compound & space group & case & theory & result \\
\hline
SnTiF6 & C2/c, monoclinic & H_i^0, 48-atom supercell, elemental reference states & r²SCAN+D3(BJ) & ΔE_f 0.96 eV \\
AcTlSe2 & R-3m & (11-20) surface, 6.8 Å film & HSE06 hybrid DFT & ionization potential (IP) 4.25 eV \\
SrCuGe(11-20) surface & P63/mmc, hexagonal & 8.3-Å-thick slab & DFT-LDA & work function φ 3.33 eV \\
cubic zirconium vanadate & Pa-3, cubic & Y_Zr, substituted fraction x = 1/4 & r²SCAN+D3(BJ)-ATM & substitution energy 2.56 eV \\
GdNi2 & Fd-3m, cubic & La_Gd, substituted fraction x = 1/8 & DFT (PBEsol) & substitution energy 0.35 eV \\
K3CuC4N4 & R3c & neutral Cu vacancy, 48-atom cell & DFT (PBEsol) & mean outward relaxation of the nearest neighbours around the defect 0.576 Å; maximum host-atom displacement Δr_max 1.060 Å \\
ordered Ta0.5Nb0.5MoP2 & P3m1, trigonal & Cl_P (site 3 of 8), x_Cl = 12.5% & BEEF-vdW & DOS near E_F (about ±0.4 eV) 0.483 states/eV per atom \\
CuAl2AsSe2 & F222, orthorhombic & - & vdW-DF-C09 & calculated energy band gap 0.76 eV \\
InTe (indium monotelluride) & I4/mcm, tetragonal & (101) surface, 8.1-Å-thick slab & MS2 & CBM depth below vacuum 4.01 eV \\
NbSnS3Se & P3m1, trigonal & P_S (site 6 of 6), substituted fraction x = 1/18 & r²SCAN+D3(BJ) & DOS near E_F (about ±0.4 eV) 0.327 states/eV per atom \\
BaSnS3(001) surface & Pnma, orthorhombic & 7.3-Å-thick slab & MS0 & CBM depth below vacuum 3.25 eV \\
RhCoNi2Ag2 & P1, triclinic & - & HSE06 hybrid DFT & net magnetization 0.79 μ_B/atom \\